## GaAsO₄ (No. 20)
DFT (r2SCAN) results
mean on site force constant (Ga): 380 N/m
mean on site force constant (As): 818 N/m
mean on site force constant (O): 307 N/m

## CuHg2BSe4 (I-4)
DFT (r2SCAN) results
mean on site force constant (Cu): 63 N/m
mean on site force constant (Hg): 62 N/m
mean on site force constant (B): 167 N/m
mean on site force constant (Se): 144 N/m

## DyP₅ (No. 11)
DFT (r2SCAN) results
mean on site force constant (Dy): 127 N/m
mean on site force constant (P): 202 N/m

## Sc₃SnO (No. 127)
DFT (r2SCAN) results
mean on site force constant (Sc): 123 N/m
mean on site force constant (Sn): 123 N/m
mean on site force constant (O): 117 N/m

## Zr₉Ni₂P₄ (No. 127)
DFT (r2SCAN) results
mean on site force constant (Zr): 150 N/m
mean on site force constant (Ni): 115 N/m
mean on site force constant (P): 161 N/m

## RhPS (No. 198)
DFT (r2SCAN) results
mean on site force constant (Rh): 304 N/m
mean on site force constant (P): 261 N/m
mean on site force constant (S): 228 N/m

## Rb₂Te₂ (No. 55)
r2SCAN+rVV10 results
mean on site force constant (Rb): 28 N/m
mean on site force constant (Te): 60 N/m

## Pd₂ZrO₆ (No. 162)
DFT (r2SCAN) results
mean on site force constant (Pd): 618 N/m
mean on site force constant (Zr): 229 N/m
mean on site force constant (O): 227 N/m

## Ba₂PCl (No. 166)
r2SCAN+rVV10 results
mean on site force constant (Ba): 66 N/m
mean on site force constant (P): 74 N/m
mean on site force constant (Cl): 27 N/m

## Al₂WO₆ (No. 136)
DFT (r2SCAN) results
mean on site force constant (Al): 283 N/m
mean on site force constant (W): 662 N/m
mean on site force constant (O): 280 N/m

## Ba₄PdP₂ (No. 122)
r2SCAN+rVV10 results
mean on site force constant (Ba): 55 N/m
mean on site force constant (Pd): 26 N/m
mean on site force constant (P): 61 N/m

## AgCuCdGeSe₄ (No. 82)
r2SCAN+rVV10 results
mean on site force constant (Ag): 57 N/m
mean on site force constant (Cu): 70 N/m
mean on site force constant (Cd): 77 N/m
mean on site force constant (Ge): 189 N/m
mean on site force constant (Se): 130 N/m

## WOI₃ (No. 136)
r2SCAN+U+rVV10 results
mean on site force constant (W): 312 N/m
mean on site force constant (O): 209 N/m
mean on site force constant (I): 79 N/m

## norbergite (Mg₃SiO₄F₂)
DFT (r2SCAN) results
mean on site force constant (Mg): 179 N/m
mean on site force constant (Si): 779 N/m
mean on site force constant (O): 308 N/m
mean on site force constant (F): 118 N/m

## ordered Mg₀.₅Zn₀.₅S (No. 156)
DFT (r2SCAN) results
mean on site force constant (Mg): 124 N/m
mean on site force constant (Zn): 97 N/m
mean on site force constant (S): 139 N/m

## BaGa2O3S (Imm2)
DFT (r2SCAN) results
mean on site force constant (Ba): 75 N/m
mean on site force constant (Ga): 330 N/m
mean on site force constant (O): 216 N/m
mean on site force constant (S): 151 N/m

## YOF (No. 62)
DFT (r2SCAN) results
mean on site force constant (Y): 228 N/m
mean on site force constant (O): 176 N/m
mean on site force constant (F): 109 N/m

## K₂AuP (No. 63)
r2SCAN+rVV10 results
mean on site force constant (K): 31 N/m
mean on site force constant (Au): 96 N/m
mean on site force constant (P): 111 N/m

## La₃YV₄O₁₆ (No. 21)
DFT (r2SCAN) results
mean on site force constant (La): 203 N/m
mean on site force constant (Y): 168 N/m
mean on site force constant (V): 806 N/m
mean on site force constant (O): 229 N/m

## ZnGa₄As₄S (No. 160)
DFT (r2SCAN) results
mean on site force constant (Zn): 86 N/m
mean on site force constant (Ga): 163 N/m
mean on site force constant (As): 186 N/m
mean on site force constant (S): 125 N/m

## Bi₄V₂O₁₁ (No. 2)
DFT (r2SCAN) results
mean on site force constant (Bi): 166 N/m
mean on site force constant (V): 747 N/m
mean on site force constant (O): 183 N/m

## Mg₂Si₅N₈ (No. 9)
DFT (r2SCAN) results
mean on site force constant (Mg): 137 N/m
mean on site force constant (Si): 588 N/m
mean on site force constant (N): 418 N/m

## LaYCu₂O₂S₂ (No. 99)
DFT (r2SCAN) results
mean on site force constant (La): 205 N/m
mean on site force constant (Y): 191 N/m
mean on site force constant (Cu): 36 N/m
mean on site force constant (O): 174 N/m
mean on site force constant (S): 99 N/m

## Co5SbO8 (C2/c)
r2SCAN+U results
mean on site force constant (Co): 194 N/m
mean on site force constant (Sb): 571 N/m
mean on site force constant (O): 208 N/m